| compound | symmetry | method | phonon thermal conductivity along a at 300 K from the BTE with HSE06 force constants [W/(m·K)] | κ_ph,b (300 K, HSE06 BTE) [W/(m·K)] | κ_L,c (300 K, BTE, HSE06) [W/(m·K)] | mean free path above which phonons carry half of the heat at 300 K (Boltzmann transport, HSE06) [nm] | average isotopically pure lattice thermal conductivity at 300 K (BTE, HSE06) [W/(m·K)] | relative weight of the four-phonon channel in the scattering of phonons that carry heat, from HSE06-based Boltzmann transport at 300 K [%] |
|---|---|---|---|---|---|---|---|---|
| Pr2TiO5 | #62 | HSE | 3.97 | 7.47 | 3.46 | 42.9 | 4.98 | 4.6 |